{"compound": "process e⁻ + MoF4(NH2) → MoF4 + NH2⁻ (dissociative attachment, gas phase)", "method": "ωB97M-V//ωB97X-D3(BJ)", "remark": "not checked against measurements", "thermochemical threshold energy at 0 K [eV]": 2.26}
{"compound": "diffusion of the pair of substitutional Ge and a vacancy on Si sites along the Σ5 (001) twist grain boundary in diamond-cubic Si", "system": "q = 0 e", "method": "PBEsol", "remark": "not checked against measurements", "segregation energy from the same defect in bulk Si (negative if bound) [eV]": -2.01}
{"compound": "amorphous indium gallium zinc oxide with an atomic ratio of In:Ga:Zn = 1:3:2", "system": "O atom (bonded to 1 In, 2 Ga and 1 Zn at 1.92 to 2.17 Å), melt-quench model no. 4, without defects", "method": "LAK on r2SCAN geometries", "remark": "such values missed their lab check; a learned potential made the glass", "quadrupole coupling C_Q of ¹⁷O [MHz]": -3.76}
{"compound": "monoclinic (P21/c) HfO2 with Fe on 12.5% of the cation sites and compensating vacancies on 3.12% of the O sites", "system": "stress-free, one quasi-random Hf28Fe4O62 cell", "method": "r2SCAN+rVV10", "remark": "not checked against measurements", "energy relative to the polar Pca21 phase [meV per formula unit]": -43.0}